Computed values

Crystal & Symmetry & Functional & Remark & Formation enthalpy [eV atom⁻¹] \\
\hline
cubic Co4Ti3Mn & Im-3m & vdW-DF-cx & - & -0.35 \\
monoclinic Ca4Sn2Se5S & C2 & GGA-PBEsol & - & -1.51 \\
monoclinic Ca4P2IBr & P2/m & LAK & - & -1.73 \\
orthorhombic CsIn3Br4 & Cmmm & DFT-LDA & doubtful: it includes the strain energy of another functional's geometry & -1.03 \\
rhombohedral Si3H12GaN & R3m & rVV10 & - & -0.06 \\
monoclinic VPb2I6 & C2/m & DFT-LDA & - & -0.88 \\
cubic Al2ScZn & F-43m & PET-OMat-S (machine-learned potential) & - & -0.16 \\
monoclinic HfZrPtTe6 & Cm & rVV10 & - & -0.59 \\
NaRbS & P42/mmc & DFT-LDA & doubtful: it includes the strain energy of another functional's geometry & -1.01 \\
tetragonal NaGaSiO4 & I-4 & RPA@r2SCAN & - & -2.53 \\
monoclinic CaOF & C2/m & SevenNet-0 (machine-learned potential) & - & -2.91 \\
monoclinic TaNb2S6 & Cm & r2SCAN+D3(BJ) & - & -1.28 \\
orthorhombic AgCuAl2 & Pmmm & GAM & - & 0.00 \\
In3PAs2 & I4/mmm & MACE-MPA-0 (machine-learned potential) & - & -0.03 \\
YFe2Ga2C & P4/mmm & DFT-LDA & - & -0.50 \\
SrCa3Au4As4 & C2/m & SevenNet-l3i5 (machine-learned potential) & - & -0.89 \\